Simulation summary

SiO2(101) (α-cristobalite, 4.9 single silanols/nm²), gain peak (mostly the C-C stretch of CH3 bonded to C) in the infrared difference spectrum (after less before, reacting groups only, field normal to the surface, 20 cm-1 line width) of the step O-HfCl3* + tBuOH → O-HfCl2(OtBu)* + HCl (earlier: HfCl4 binds at O-H and loses Cl as HCl), 1.6 nm² cell by r²SCAN+rVV10 (remark: such values missed their lab check in r2SCAN+rVV10; the product may have lower forms) -> harm. freq. 1263 cm⁻¹